Relaxed structures from a DFT study of these cases:
- Mg in place of one Si atom in the top plane of the Si/Ti-terminated Ti5Si3(0001) surface
- Mg in place of one Si atom 2.6 Å below the Si/Ti-terminated Ti5Si3(0001) surface
- Mg in place of one Si atom 5.1 Å below the Si/Ti-terminated Ti5Si3(0001) surface

They can include metastable forms, forms that only their symmetry keeps from distorting, and reference structures, such as a clean host or a free molecule. Many lattices were held, and may come from another functional. Learned potentials proposed many of the starting structures, and made any amorphous part.

A slab (1 Mg, 17 Si and 28 Ti atoms), relaxed in rev-vdW-DF2 with the first 16 atoms held:
46
Lattice="7.4436 0 0 -3.7218 6.4463 0 0 0 26.3" pbc="T T F"
Si 2.915 0 5.5
Ti 5.585 0 5.5
Ti 0.929 1.609 5.5
Si -1.458 2.524 5.5
Si 2.264 3.922 5.5
Ti -2.793 4.837 5.5
Ti 3.722 2.149 6.776
Ti 0 4.298 6.776
Ti 1.858 0 8.052
Si 4.529 0 8.052
Ti -0.929 1.609 8.052
Si 1.458 2.524 8.052
Si -2.264 3.922 8.052
Ti 2.793 4.837 8.052
Ti 3.722 2.149 9.328
Ti 0 4.298 9.328
Si 2.916 0 10.574
Ti 5.593 0 10.624
Ti 0.92 1.6 10.6
Si 5.98 2.53 10.606
Si 2.259 3.917 10.606
Ti 4.641 4.846 10.6
Ti 3.721 2.137 11.87
Ti -0.001 4.309 11.87
Ti 1.797 0 13.065
Si 4.495 0 13.246
Ti 6.504 1.608 13.154
Si 1.458 2.509 13.157
Si -2.264 3.937 13.157
Ti 2.783 4.838 13.154
Ti 3.73 2.215 14.414
Ti 0.009 4.23 14.414
Mg 3.019 0 15.739
Ti 0.852 1.599 15.735
Si 5.942 2.563 15.723
Si 2.22 3.882 15.724
Ti 4.573 4.846 15.736
Ti 2.035 6.446 15.681
Ti 3.731 2.252 17.226
Ti 0.007 4.194 17.226
Ti 6.491 1.618 18.115
Ti 2.768 4.826 18.116
Ti -1.885 6.446 18.186
Si 0.798 6.446 18.185
Si 1.439 2.464 18.372
Si -2.283 3.981 18.374

A slab (1 Mg, 17 Si and 28 Ti atoms), relaxed in rev-vdW-DF2 with the first 16 atoms held:
46
Lattice="7.4436 0 0 -3.7218 6.4463 0 0 0 26.3" pbc="T T F"
Si 2.915 0 5.5
Ti 5.585 0 5.5
Ti 0.929 1.609 5.5
Si -1.458 2.524 5.5
Si 2.264 3.922 5.5
Ti -2.793 4.837 5.5
Ti 3.722 2.149 6.776
Ti 0 4.298 6.776
Ti 1.858 0 8.052
Si 4.529 0 8.052
Ti -0.929 1.609 8.052
Si 1.458 2.524 8.052
Si -2.264 3.922 8.052
Ti 2.793 4.837 8.052
Ti 3.722 2.149 9.328
Ti 0 4.298 9.328
Ti -2.828 4.898 10.541
Ti 5.591 0.004 10.593
Ti 0.923 1.607 10.593
Si 2.276 3.923 10.608
Si -0.814 6.437 10.608
Si -1.472 2.55 10.682
Ti 3.679 2.105 11.871
Ti 0.059 4.312 11.871
Si 4.508 0.01 13.17
Ti 1.85 0.065 13.195
Ti -0.856 1.481 13.18
Si 1.459 2.548 13.17
Mg -2.237 3.874 13.219
Ti 2.74 4.876 13.195
Ti 3.656 2.077 14.496
Ti 0.095 4.319 14.496
Si -1.474 2.552 15.647
Ti 0.929 1.582 15.745
Ti 1.887 6.432 15.745
Si 2.276 3.883 15.776
Si -0.78 6.417 15.776
Ti -2.825 4.892 15.875
Ti 3.767 2.163 17.229
Ti -0.036 4.266 17.229
Ti -0.929 1.609 18.081
Ti 2.781 4.789 18.164
Ti -1.817 6.432 18.164
Si 1.448 2.478 18.317
Si 0.852 6.431 18.318
Si -2.282 3.951 18.441
